Simulation summary

According to r²SCAN, PuRh3 (space group Pm-3m) has a ΔH_f of -0.52 eV per atom. Measurements on it find a formation enthalpy of -0.513 eV/atom (298 K, Knudsen effusion mass spectrometry).
At the HSE06 level, Hg2Ge2AsP3 (space group C2, No. 5) shows a calculated energy band gap of 0.50 eV.
At the r²SCAN level, SnNi6Sc12 (space group Im-3, No. 204) shows a V/N of 19.3 Å3/atom.
At the derived from r2SCAN, and from the RPA on the lowest face (on RPBE's orbitals, with r2SCAN's relaxation) level, ErSiH (space group Cmcm, No. 63) shows a Griffith fracture toughness K_Ic from the RPA surface energy of 0.615 MPa √m.
At the r2SCANh level, Mg4TiN4 (space group P-1) shows a V/N of 11.8 Å3/atom.
At the r2SCAN+rVV10 level, ordered CdTe0.5S0.5 (space group P3m1, No. 156) shows a calculated energy band gap of 0.45 eV.
According to r²SCAN, the (001) surface of ZrMnGe2 (space group Pbam) has a γ_surf of 1.29 J m-2.
At the HSE06, as a correction to r2SCAN+rVV10 level, the (1 0 0) face of cadmium diphosphide (CdP2) (space group Pna21, No. 33) shows an IP (HSE06) of 5.01 eV and an E_vac − E_CBM (HSE06, most stable face) of 2.89 eV.